Calculated properties

* elementary step N2O* → N2* + O* over Mo(110) in the presence of 1.7 adsorbed PhEt molecules per nm², 1.75 nm² cell, PhEt: ethylbenzene: RPBE//rev-vdW-DF2 (remark: the layer rearranges into a higher form than its reference, and a lower one may exist; the search may have missed a lower arrangement of the layer; no saddle was found on the path) proposed-path E_max relative to infinitely separated product adsorbates 3.27 eV, E_max of the proposed path vs. gas-phase reactant -1.58 eV
* reaction SiH2I2* → SiH2I* + I* on Si-terminated C54-TiSi2(111) precovered with 3.9 (Cp) per nm², supercell area of 1.82 nm²: rev-vdW-DF2 (remark: this method missed its lab check on clean surfaces' barriers; the surface itself rearranges; the layer has a lower arrangement that the search missed; the barrier may be far too high, as the top wasn't joined to the reactant; no saddle, as the path falls straight to the products) proposed-path E_max relative to infinitely separated product adsorbates 0.69 eV